Within r²SCAN, Hf<sub>3</sub>Zr<sub>5</sub>O<sub>4</sub> [Imm2, orthorhombic] is found to have a Hf–neighbour distance averaged over the 3 closest atoms of 2.243 Å.